* BaCu₂ZrS₄ in I222, no. 23: r²SCAN formation energy -1.34 eV per atom
* Ac₂PuTe₃ in Immm, no. 71: r2SCAN+rVV10 formation energy -1.66 eV per atom
* La₄Bi₂N in P2₁/m, no. 11: r2SCAN+rVV10 formation energy -1.19 eV per atom
* SrIr₂Sb₂ in P2₁/m, no. 11: r²SCAN formation energy -0.58 eV per atom
* Mg₂Ni₄C in I4₁/amd, no. 141: r²SCAN formation energy -0.12 eV per atom
* CoRhIO6 in P-31c: r²SCAN formation energy -0.67 eV per atom
* ZrPd2Pt in Cmcm: r²SCAN formation energy -0.95 eV per atom
* CePdI6 in P-31m: r2SCAN+rVV10 formation energy -0.85 eV per atom
* Zr₃GaAl₃ in C2/m, no. 12: r²SCAN formation energy -0.55 eV per atom
* Ba₈Fe₈O₂₁ in P1, no. 1: r2SCAN+U formation energy -2.30 eV per atom
* Rb₃Ac(BO₃)₂ in P-3m1, no. 164: r²SCAN formation energy -2.61 eV per atom
* Cs₃AcSb₂O₈ in P-3m1, no. 164: r²SCAN formation energy -2.04 eV per atom
* WO2IBr in Cc: r2SCAN+rVV10 formation energy -1.46 eV per atom
* ErCu(TeO3)2Br in P21/c: r²SCAN formation energy -1.70 eV per atom
* Ni24Ir5 in I-43m: r²SCAN formation energy 0.07 eV per atom
* Sr₂Zn in I4/mmm, no. 139: r²SCAN formation energy -0.13 eV per atom